Computed values

Task: estimate the HSE06 result for RbMg4P2As [P4/mmm].
Answer: calculated minimum direct energy gap 2.154 eV and directionally averaged hole effective mass (harmonic mean) 0.839 mₑ

Task: estimate the rev-vdW-DF2 result for platinum diselenide [R-3m, rhombohedral] (under 1 GPa) (remark: doubtful: the gap is so narrow that the bands may be crossed or inverted).
Answer: calculated E_gap 0.06 eV
Experiment gives PtSe2 (1T, P-3m1) a band gap of 0.62 eV (film, bilayer, scanning tunneling spectroscopy).

Task: estimate the r²SCAN+rVV10 result for magnesium germanium arsenide [Pna21, orthorhombic].
Answer: formation energy per atom -0.34 eV/atom

Q: What does HSE06 give for 4H-zinc sulfide [P63mc, hexagonal] (-0.5% strain applied along the [0001] axis)?
A: The cell length a is 3.847 Å, the c lattice constant is 12.51 Å, the calculated density is 4.037 g cm⁻³, the ⟨dNN⟩ is 2.351 Å, the minimum first-shell distance around Zn is 2.349 Å and the first-shell Zn bond distance (max.) is 2.353 Å.
In experiments on unstrained ZnS (4H, P63mc), a = 3.81, c = 12.46 Å. In experiments on unstrained ZnS (phase not stated), the density is 3980 kg/m³ (298 K).

Task: estimate the PBEsol result for TiPtO4 [I41md, tetragonal].
Answer: single-crystal elastic constant C13 204.6 GPa, single-crystal elastic constant C33 411.1 GPa, single-crystal elastic constant C44 96.51 GPa, Poisson's ratio (Hill) 0.350, longitudinal sound speed in the polycrystalline material 6.629 km/s and transverse wave speed cT in a polycrystalline solid 3.182 km/s

Task: estimate the r²SCAN+D3(BJ) result for In2Ga3N2As3 [Imm2, orthorhombic].
Answer: calculated E_gap 0.00 eV

Task: estimate the SevenNet-0+D3(BJ) (machine-learned potential) result for potassium tellurate [I-42m, tetragonal].
Answer: formation energy per atom -1.45 eV/atom

Q: What does LDA give for In3AlSb4 [Pmm2, orthorhombic] (remark: doubtful: the gap is so narrow that the bands may be crossed or inverted)?
A: The calculated E_gap is 0.11 eV.

Task: estimate the r2SCAN result for Pb4SnS5 [I4/mmm].
Answer: formation energy per atom -0.63 eV/atom

Task: estimate the OFR2 result for ScIn2AlN4 [R-3m] (+2.4% biaxial strain in the (0001) plane).
Answer: calculated minimum direct energy gap 1.670 eV

Q: What does r²SCAN+D3(BJ) give for InGaS2Se [Cmc21, orthorhombic]?
A: The directionally averaged hole effective mass (harmonic mean) is 0.839 mₑ.

Q: What does HSE06 give for LiYS2 [I41/amd, tetragonal]?
A: The formation energy per atom is -2.04 eV/atom.